Simulation summary

HSE run on non-crystalline Si₀.₄₇Ta₀.₃₈Y₀.₁₅OxNy (N/(N+O) = 0.4) (remark: a learned potential made the glass) finished: computed gap with tail states = 3.41 eV
r²SCAN+D3 run on amorphous Si20Ge10S70 (remark: a learned potential made the glass) finished: formation energy = -0.461 eV/atom
r²SCAN with HSE06's shift run on non-crystalline Si₀.₅₆Al₀.₄₄O₁.₇₈ (remark: a learned potential made the glass) finished: computed Tauc gap = 6.46 eV, refractive index at 633 nm = 1.535
r²SCAN+D3 run on non-crystalline Ge₁₃S₈₀Si₇ (remark: a learned potential made the glass) finished: formation energy = -0.228 eV/atom